We ran DFT-r2SCAN on a Ge1 Pd1 Pt1(100) slab (I4̄m2) (7.9 Å thin film) and found that its mean distance to the closest neighbouring atom is 2.481 Å, its film thickness t from the outermost nuclear positions is 6.132 Å and its minimum interatomic distance is 2.432 Å.
When the (110) surface of TiHfCN (P4/mmm) (4.4 Å film) is calculated with DFT-r2SCAN, the mean distance to the closest neighbouring atom is 2.129 Å, the film thickness t from the outermost nuclear positions is 2.382 Å and the minimum interatomic distance is 2.115 Å.
We ran DFT-r2SCAN on an Ag1 Au1 K2 Te2(112̄0) slab (P6̄m2) (9.4 Å thin film) and found that its mean distance to the closest neighbouring atom is 2.856 Å, its film thickness t from the outermost nuclear positions is 7.672 Å and its minimum interatomic distance is 2.592 Å.
When a Ba1 Cd1 O1 Po1(112̄0) slab (P6₃mc) (11.1 Å thin film) is calculated with DFT-HSE06, the mean distance to the closest neighbouring atom is 2.380 Å, the film thickness t from the outermost nuclear positions is 10.14 Å and the minimum interatomic distance is 2.080 Å.
We ran DFT-r2SCAN on the (110) surface of Ti3Zn2Ga (P4/mmm) (5.9 Å film) and found that its mean distance to the closest neighbouring atom is 2.717 Å, its film thickness t from the outermost nuclear positions is 4.261 Å and its minimum interatomic distance is 2.701 Å.
When the (110) surface of Ta3Cr (P4/mmm) (6.7 Å film) is calculated with DFT-r2SCAN, the mean distance to the closest neighbouring atom is 2.668 Å, the film thickness t from the outermost nuclear positions is 4.420 Å and the minimum interatomic distance is 2.589 Å.
We ran DFT-HSE06 on a K1 N3(112̄0) slab (R3̄m) (4.1 Å thin film) and found that its mean distance to the closest neighbouring atom is 1.549 Å, its film thickness t from the outermost nuclear positions is 2.022 Å and its minimum interatomic distance is 1.172 Å.
We ran DFT-r2SCAN on a Hf1 Zr2(001) slab (Cmcm) (7.6 Å thin film) and found that its mean distance to the closest neighbouring atom is 3.073 Å, its film thickness t from the outermost nuclear positions is 4.947 Å and its minimum interatomic distance is 3.062 Å.
When a C1 Ga2 La2 Ru2(010) slab (C2/m) (10.6 Å thin film) is calculated with DFT-r2SCAN, the mean distance to the closest neighbouring atom is 2.285 Å, the film thickness t from the outermost nuclear positions is 8.546 Å and the minimum interatomic distance is 1.822 Å.
We ran DFT-PBEsol on a Co4 Fe5(110) slab (I4/mmm) (11.9 Å thin film) and found that its mean distance to the closest neighbouring atom is 2.396 Å, its film thickness t from the outermost nuclear positions is 9.897 Å and its minimum interatomic distance is 2.339 Å.
When an Al2 Ti1(010) slab (Pmmn) (7.5 Å thin film) is calculated with DFT-r2SCAN, the mean distance to the closest neighbouring atom is 2.755 Å, the film thickness t from the outermost nuclear positions is 5.672 Å and the minimum interatomic distance is 2.741 Å.
We ran DFT-PBEsol on a Co3 Mn2 Ta1(010) slab (Cmmm) (18.5 Å thin film) and found that its mean distance to the closest neighbouring atom is 2.453 Å, its film thickness t from the outermost nuclear positions is 16.55 Å and its minimum interatomic distance is 2.325 Å.